Computed values

According to PET-OMat-S (machine-learned potential), Ta3Te5Se in Cm has a volume of 26 Å³/atom. According to GGA-PBEsol, MgTe3 in P-421m has a mean electron mass of 0.15 m_e. According to revTPSS, 3R-copper aluminum dioxide (remark: doubtful: it includes the strain energy of another functional's geometry) has an energy of formation of -2.1 eV/atom. According to SevenNet-0 (machine-learned potential), NaSrLaTeO6 in F-43m (remark: without LO-TO splitting) has a top optical phonon of 776 cm-1.